Calculated properties

According to DFT-r2SCAN, the (10-11) surface plane of Sr4RhO6 in R-3c (terminated by Sr over 2 O, from the bulk band edges) has an ionization energy of 3.2 eV.
At the DFT-HSE06 level, the (100) surface of cubic perovskite KMnF3 in Pm-3m (ending in KF over MnF2, from the bulk band edges) shows an ionization energy of 5.3 eV.
According to r2SCAN+U, the (110) surface plane of Ba2TaMoO6 in Fm-3m (terminated by 2 O over Ba2TaMoO2, from the bulk band edges) has an ionization energy of 4.8 eV.
At the r2SCAN+rVV10 level, the (110) surface of K3DyAs2S8 in C2/c (ending in K over As, from the bulk band edges) (remark: 4f levels left out) shows an ionization energy of 5.8 eV.
At the DFT-HSE06 level, the (001) surface plane of Lu2Ti2O7 in C2/m (terminated by half a layer of O over Ti, from the bulk band edges) shows an ionization energy of 8.5 eV.
At the DFT-r2SCAN level, the (11-1) surface plane of AgGaSeS in Cc (terminated by S over Ga, from the bulk band edges) shows an ionization energy of 6.0 eV.
At the DFT-HSE06 level, the (010) surface plane of BaTi8O16 in P-1 (terminated by half a layer of Ba over 2 O, from the bulk band edges) shows an ionization energy of 3.9 eV.
According to DFT-r2SCAN, the (10-12) surface plane of Sr2CuAgAs2 in P-6m2 (terminated by AgAs over 2 Sr, from the bulk band edges) has an ionization energy of 2.9 eV.
According to DFT-r2SCAN, the (110) surface plane of LaY7O12 in C2/c (terminated by YO2 over O, from the bulk band edges) has an ionization energy of 4.7 eV.
According to DFT-HSE06, the (100) surface plane of Ba2Cu2O5 in Pna2_1 (terminated by O (out of BaO) over Cu, Ba (out of BaO) and O, from the bulk band edges) has an ionization energy of 5.8 eV.
At the DFT-HSE06 level, the (0001) surface plane of La2TeS2 in P-3m1 (terminated by S over La, from the bulk band edges) shows an ionization energy of 6.1 eV.
According to r2SCAN+rVV10, the (20-1) surface plane of AgCuIn2Te2Se2 in C2 (terminated by CuInTe2 over Se, from the bulk band edges) has an ionization energy of 5.1 eV.
At the DFT-HSE06 level, the (11-20) surface plane of Mg3WO6 in R-3 (terminated by O over 2 Mg, from the bulk band edges) shows an ionization energy of 7.3 eV.
According to DFT-r2SCAN, the (02-21) surface plane of ordered Sr3.5Ca0.5PtO6 in R32 (terminated by O over Sr2O (out of Sr2O2) and O, from the bulk band edges) has an ionization energy of 3.9 eV.
At the DFT-r2SCAN level, the (100) surface of Ca3In2P4 in Pnnm (ending in half a plane of Ca over In, from the bulk band edges) shows an ionization energy of 3.6 eV.
At the DFT-HSE06 level, the (0001) surface plane of gamma-InSe in R3m (terminated by Se over In, from the bulk band edges) shows an ionization energy of 5.7 eV.